First-principles data

ordered In0.5Ga0.5N (space group Pmc21, no. 26), aluminum interstitial by r²SCAN (remark: may include the filling of a band) => single-Al insertion potential -1.17 V
BaNiO2 (space group Cmcm), interstitial Al by r2SCAN+U (remark: with one Ni atom pushed out of its site) => single-Al insertion potential 0.53 V, lattice volume expansion due to a single aluminum interstitial 36.8 Å³